Ag8 Ca1 Ga4 [No. 139]
functional: DFT-r2SCAN
V_zz(Ca): -0.21 ×10²¹ V/m²
Ca quadrupolar asymmetry parameter η_Q: 0.00
size of the Ca NMR quadrupolar coupling C_Q: 0.204 MHz
highest nuclear quadrupole resonance frequency of calcium: 0.044 MHz
V_zz(Ga): -2.06 ×10²¹ V/m²
Ga quadrupolar asymmetry parameter η_Q: 0.52